| Formula | Space group | Case | Functional | Remark | Result |
|---|---|---|---|---|---|
| surface reaction SiH₄_ads → SiH₃_ads + H_ads on Mo(110) with 8.9 × 10¹⁴ cm⁻² of preadsorbed Cl | - | 1.12 nm² cell | RPBE//rev-vdW-DF2 | the layer rearranges into a higher form than its reference, and a lower one may exist; the barrier may be far too high, as the top wasn't joined to the reactant; getting through the layer probably has a higher barrier; no saddle, as the path falls straight to the products | maximum energy along the proposed path relative to the separately adsorbed products 0.19 eV; highest energy on the proposed pathway, relative to the vapor-phase reactant 1.40 eV |
| HfZrO₄ | #7 | La_Zr, polar orthorhombic phase, Hf and Zr in alternate (001) planes, charge +2, spin 3/2, about C1 symmetry, nucleus: O with 2 Zr at 2.16 to 2.20 Å, 1 Hf at 2.25 Å and 1 O at 2.30 Å, with the most spin | HSE06 | a lower, rearranged state exists; the ground state is unsure; the defect's images may have set the spin's place | local p-channel spin population (PAW-sphere projection) 0.523 electrons |
| gaseous NbBr4 | - | name: niobium tetrabromide | PBE0-D3(BJ)//ωB97X-D3(BJ) | not checked against measurements | vertical ionization potential 7.62 eV; IP_ad 7.47 eV; vertical electron affinity (VEA) 2.39 eV; EA_ad 2.73 eV; negative-ion vertical detachment energy 2.99 eV |
| quartz (SiO₂) | #154 | Cuᵢ–N_O center, charge -1, spin 1/2, about C1 symmetry, nucleus: O with 2 Si at 1.60 to 1.74 Å and 1 Cu at 2.36 Å, 2.36 Å from the atom with the most spin | PBEsol on HSE06 geometries | this charge is never the stable one | isotropic ¹⁷O HFCC -148 MHz; A_dip(¹⁷O) (A∥ = A_iso + 2A_dip) -26.0 MHz; nuclear quadrupole coupling constant of ¹⁷O -4.03 MHz; N↑ − N↓ in the atom's Voronoi cell 0.171 electrons |
| interstitial O at a high-Σ asymmetric grain boundary in bcc W (Σ75, (3 4̄ 0)/(2 1̄1 10), 52.2°) | - | site ranked 106 of 117 from the most stable by a learned potential, 0.66 solute atoms per nm² | PBEsol | not checked against measurements; it moved off that site as it relaxed | ΔE_seg (reference: solute at its most stable site in bulk W, negative = favourable) -1.14 eV |
| oxygen at the coincidence-lattice interface of molybdenum (110) with the (0001) face of β-phase Si₃N₄ | - | most stable interstitial site, one solute atom per 1.05 nm², matched at 15:2 surface cells, rotated by 19.5°, Si3N4 strained by 3.6% and 1.5% | r2SCAN | not checked against measurements; an idealized interface, with no sites tried inside the Si3N4 | solute trapping energy relative to an interstitial site in bulk Mo, negative if trapped -3.07 eV |
| electron-impact ion-pair formation from gas-phase SeO₂F₂ giving SeOF₂⁺ and O⁻ | - | - | r2SCAN-D4//ωB97X-D3(BJ) | not checked against measurements | minimum energy thermochemically required for the reaction at 0 K 12.52 eV |
| a-Si₃N₄ with 4.3 NH₂/nm² and 4.3 NH/nm² | - | reaction N-H* + HfCl4 → N-HfCl3* + HCl, 1.16 nm² cell, gas at 10 Pa | transition-state theory on rev-vdW-DF2//r2SCAN+rVV10 | this method missed its lab check on sticking probabilities; its edge-sharing tetrahedra may be unusually reactive; one patch of a glass that a learned potential made; the slab has a lower form | Arrhenius activation energy at 250 °C, relative to the adsorbed state 0.65 eV; log10(k/s⁻¹) from the adsorbed state at 250 °C 5.8; log10(k_rev/s⁻¹) at 250 °C 12.4; log10 of the reaction probability at 250 °C 0.0 |
| Au_n (n = 3) on O-precovered Ru(0001) (¼ ML O in hcp hollows, 2×2 periodicity) | - | lowest form found, unreacted with the surface | r2SCAN+rVV10 | this method missed its lab check; the slab's magnetism may be an artefact | Eb/n relative to isolated adatoms (positive = attractive) 0.15 eV; dissociation energy for loss of one atom as an isolated adatom 0.31 eV; formation energy per atom with respect to bulk metal 0.45 eV; binding energy per atom relative to free atoms (positive = bound) 3.37 eV |
| N2 adsorbed on fluorinated monoclinic HfO2(001), with 7.6 bridging F per nm² | - | coverage 0.95 per nm², intact | r2SCAN+rVV10 | not checked against measurements; one of several forms of this termination; the surface is metastable, as it has a lower form | electronic adsorption energy ΔE_ads, exothermic negative -0.41 eV |
| wurtzite GaN | P63mc | P on N's site next to interstitial F, charge 0, spin 1/2, about Cs symmetry, nucleus: Ga with 4 N at 1.96 to 2.01 Å and 1 F at 2.08 Å, 3.75 Å from the atom with the most spin, mean of 2 alike | DD-PBE0 on HSE06 geometries | this charge is never the stable one | ⁶⁹Ga quadrupole coupling constant -5.26 MHz; N↑ − N↓ in the atom's Voronoi cell -0.001 electrons |
| adsorbate-free Cu(111) against model SiOCH (methylated a-SiO₂, 2.8 Si-bound CH₃ and 1.4 OH per square nanometre) | - | initial uptake of AlCl3 with no inhibitor, precursor at 10 Pa | transition-state theory on optB88-vdW//r2SCAN+rVV10 (no better than guessing on published processes) | r2SCAN+rVV10 missed its lab check on sticking probabilities; first steps on ideal surfaces, not a film's selectivity; one patch of a glass that a learned potential made; the limits are for a further step that takes 1 s or no time; the slab may have a lower form; this approach missed its lab check on selectivity; uptake on Cu(111) may be too high | lower estimate of log10 of the relative uptake rate, Cu(111) vs. SiOCH, at T = 150 °C -3.8; lower estimate of log10 of the relative uptake rate, Cu(111) vs. SiOCH, at T = 250 °C -6.1; lower estimate of log10 of the relative uptake rate, Cu(111) vs. SiOCH, at T = 350 °C -7.6; upper end of the range of log10(rate on Cu(111) / rate on SiOCH) for uptake at 150 °C 0.0; upper end of the range of log10(rate on Cu(111) / rate on SiOCH) for uptake at 250 °C 0.0; upper end of the range of log10(rate on Cu(111) / rate on SiOCH) for uptake at 350 °C 0.0 |
| TaCl₅ adsorbed on hydroxylated hexagonal La₂O₃(0001) with 10.0 OH per nm² | - | coverage 0.83 per nm², intact | r2SCAN+rVV10 | one of several forms of this termination; the surface is metastable, as it has a lower form; a bond of the surface opens | d_min(Cl_ads-La_surf) 3.07 Å; d_min(Ta_ads-O_surf) 1.83 Å; shortest O-H···Cl hydrogen bond length, from surface H to acceptor Cl 2.17 Å; largest adsorption-induced change in Ta-Cl bond length 0.260 Å |
| CH₂NC/ε-TaN(101̄1) (N-terminated surface) | - | - | rev-vdW-DF2 | - | d_min(C–Ta), adsorbate C to surface Ta 2.06 Å; d_min(N–Ta), adsorbate N to surface Ta 2.12 Å; r_max(C–N), adsorbate-internal bonds 1.42 Å; r_max(C–H), adsorbate-internal bonds 1.10 Å |
| reaction 2 Ni(acac)2(g) + SiCl4(g) + 16 H2(g) → Ni2Si(s) + 10 C2H4(g) + 4 HCl(g) + 8 H2O(g) | - | acac: acetylacetonate | RPBE//rev-vdW-DF2 | this method missed its lab check, putting depositions too far uphill | electronic energy of reaction -0.26 eV; ΔrG at 200 °C, pi = 1 bar for every gas -2.89 eV; ΔrG at 300 °C, pi = 1 bar for every gas -3.78 eV; ΔrG at 400 °C, pi = 1 bar for every gas -4.62 eV |
| 3C-SiC | #216 | Ni_Si, net spin 2 μB at charge 0 and 3 μB at charge -1 | HISS | such barriers missed their lab check, and real ones can be far lower | classical electron capture barrier at charge 0 from the configuration coordinate diagram 1.65 eV; Marcus barrier height for electron trapping at the defect with charge 0 1.67 eV; Marcus activation energy for hole capture by the defect in charge state -1 0.55 eV |
| gas-phase dissociative electron attachment e⁻ + CH2C≡CH → C2H⁻ + CH2 | - | parent molecule: propargyl radical | B2GP-PLYP-D3(BJ)//ωB97X-D3(BJ) | not checked against measurements | minimum energy thermochemically required for the reaction at 0 K 3.30 eV |
| underdense amorphous InGaZnO₄ of density 4.75 g/cm³ | - | Ga atom (bonded to 4 O; 2.21 Å from the defect) at interstitial H (charge +1; as a hydroxyl; nearest metals Ga at 2.2 Å, Zn at 2.3 Å, Zn at 2.4 Å, In at 3.1 Å and Ga at 3.1 Å) | LAK on r2SCAN geometries | such values missed their lab check; a learned potential made the glass; includes a lasting rearrangement of the glass | nuclear quadrupole coupling constant C_Q of ⁷¹Ga 19.9 MHz |
| fluorinated anatase TiO₂(101) (10.3 F nm⁻²) | - | reaction TiCl* + F* + SiCl4(g) → TiCl2* + SiFCl3(g) at a top Ti atom (originally bonded to 4 O and 2 F), 1.16 nm² cell | HSE06-D3(BJ)//r2SCAN+rVV10 | not checked against measurements; a state may be metastable | reaction energy ΔE for taking up the ligand -0.23 eV |
| gaseous Ta(OEt)3 | - | name: triethoxotantalum | PBE0-D3(BJ)//ωB97X-D3(BJ) | not checked against measurements; the ion is at best metastable | EA_ad -0.36 eV; negative-ion vertical detachment energy 0.43 eV |
| V-doped 2H-WS₂ (P63/mmc) with 2% of W sites substituted (3.7×10²⁰ cm⁻³) | - | bulk layered crystal, periodic array of neutral dopants, at the undoped r2SCAN+rVV10 lattice, no spin-orbit coupling | r2SCAN on r2SCAN+rVV10 geometries | the same calculation in HSE06 missed its lab check | hole Drude effective mass 0.732 m₀; unscreened Drude plasma energy 0.832 eV |
| LiIrIn2 | Fm-3m | averaged over orientations, single crystal with fully diffuse surfaces | r2SCAN + spin-orbit coupling + a Boltzmann size-effect model | not checked against measurements; its bulk resistivity comes from a calculation that missed its lab check | electrical resistivity as a 5 nm thin film at 295 K 20.2 μΩ·cm; electrical resistivity as a 10 nm thin film at 295 K 15.5 μΩ·cm; electrical resistivity as a 20 nm thin film at 295 K 12.9 μΩ·cm; electrical resistivity as a 50 nm thin film at 295 K 11.4 μΩ·cm |
| Pca2₁ ZrO₂ with 12.5% Tm on cation sites, compensated by vacancies on 3.12% of O sites | - | stress-free, one quasi-random Zr28Tm4O62 cell | PBEsol | not checked against measurements | bulk modulus (Voigt–Reuss–Hill average) 198 GPa; G_VRH 78 GPa |
| clean MgO(100) slab | - | surface O atom (bonded to 5 Mg, and to O of the adsorbate; 0.1 Å below the adsorbate-free surface's top heavy atom) beside adsorbed atomic O, coverage 0.71 per nm² | r2SCAN ΔSCF on r2SCAN+rVV10 geometries | less sure, as electrons probably drifted into a level that the hole pulls down | BE(O 1s) relative to E_vac of the surface prior to adsorption (single-line experimental calibration) 536.24 eV; O 1s CLS relative to the substrate component 2.37 eV; relaxation contribution to the O 1s chemical shift with respect to the substrate peak 0.17 eV |
| the gas-phase reaction Sc(OMe)3 + H2O → Sc(OH)(OMe)2 + MeOH | - | - | transition-state theory on ωB97M-V//PBE0-D3(BJ) | not checked against measurements; the saddle lies below the separated products; the reactants first form a complex; the barrier from the reactants' complex may be much higher | log10 of the pseudo-first-order rate coefficient (s⁻¹) at 400 °C under 100 Pa of the co-reactant 6.8 |
| Cu | #225 | atomic F_ads on the (111) face, unreconstructed, with the A step (close-packed, with a square microfacet), on the vicinal (557) surface with terraces 12.4 Å wide, one F per 7.6 Å of step, with F at the step, in an fcc hollow, bonded to 1 Cu of the step's edge and 2 Cu of the terrace | PBEsol | - | vertical distance above the unrelaxed step edge 1.38 Å; lateral offset from the unrelaxed step edge toward the lower terrace -1.38 Å; closest F-Cu contact 2.03 Å |
| amorphous multicomponent oxide with In, Ga and Zn cations in a mole ratio of 2:3:1 | - | O atom (bonded to 3 In and 1 Zn at 2.08 to 2.19 Å), defect-free, quenched sample 1 | HSE06 on r2SCAN geometries | such values missed their lab check; a learned potential made the glass | ¹⁷O NMR quadrupolar coupling parameter C_Q 3.38 MHz |
| gas-phase reaction Si(CH3)2(N(CH3)2)2 + Si(O)(OSiH3)2 → Si(CH3)2(N(CH3)2)(OSi(OSiH3)2(N(CH3)2)) | - | second reactant: a molecular model of a silanone, which is an Si=O; surface modeled: silica | ωB97X-D3(BJ) | - | ΔS of reaction at 1 bar and 298 K -208.1 J/(mol K); vibrational zero-point term in ΔrH 10.7 kJ mol⁻¹ |
| bare ruthenium(0001) versus amorphous SiO₂, OH coverage 4.1 nm⁻² | - | initial uptake of (1-ethyl-1,4-cyclohexadiene)(ethylbenzene)ruthenium after the inhibitor butanal (100 Pa; a full layer wherever it stays), precursor at 10 Pa | transition-state theory on optB88-vdW//r2SCAN+rVV10 (no better than guessing on published processes) | r2SCAN+rVV10 missed its lab check on sticking probabilities; first steps on ideal surfaces, not a film's selectivity; one patch of a glass that a learned potential made; the limits are for a further step that takes 1 s or no time; the reference surface relaxed to a lower form; the slab has a lower form; this approach missed its lab check on selectivity; uptake on Ru(0001) is rough; uptake on SiO2 is rough | lower estimate of log10 of the relative uptake rate, Ru(0001) vs. SiO₂, at T = 250 °C -15.3; lower estimate of log10 of the relative uptake rate, Ru(0001) vs. SiO₂, at T = 350 °C -13.5; upper end of the range of log10(rate on Ru(0001) / rate on SiO₂) for uptake at 250 °C -10.8; upper end of the range of log10(rate on Ru(0001) / rate on SiO₂) for uptake at 350 °C -7.7 |
| RuCp2 adsorbed on fluorinated β-Ga2O3(010), with 2.9 terminal F and 8.7 bridging F per nm² | - | coverage 0.73 per nm², intact | r2SCAN+rVV10 | not checked against measurements; the surface is metastable, as it has a lower form; a bond of the surface opens | electronic adsorption energy ΔE_ads, exothermic negative -1.59 eV |
| N adsorbed on clean Ir(111), coverage 7.9 nm⁻² | - | 0.76 nm² cell | r2SCAN+rVV10 | from a provisional projection | mean N-Ir ICOHP (added N bonded to 3 Ir, in an hcp hollow) -4.88 eV; mean N-Ir bond order ICOBI (added N bonded to 3 Ir, in an hcp hollow) 0.69 |
| c-Si | - | Y_Si, charge +1, Y relaxed off the site, no free-carrier scattering, 1e20 defects/cm³ | r2SCAN + T-matrix and Boltzmann transport | this method missed its lab check on dopants that give free carriers; rough, as its electronic state depends on the k-points; sensitive to a small gap between the defect's levels | phonon thermal conductivity at 300 K with mean free paths limited to 20 nm by boundary scattering 11.5 W m-1 K-1; phonon thermal conductivity at 300 K with mean free paths limited to 100 nm by boundary scattering 19.2 W m-1 K-1; phonon thermal conductivity at 300 K with mean free paths limited to 1000 nm by boundary scattering 26.5 W m-1 K-1 |